Calculated properties

Crystal & Case & Functional & Closest tantalum–tellurium distance, charge state +2 [Å] & Ta dopant offset from the lattice site at q = +2 [Å] & Closest tantalum–tellurium distance, charge state +1 [Å] & Ta dopant offset from the lattice site at q = +1 [Å] \\
\hline
tellurantimony (Sb2Te3) & Ta-on-Sb substitution (Ta_Sb) & DD-RSH-CAM & 2.79 & 0.22 & 2.80 & 0.20 \\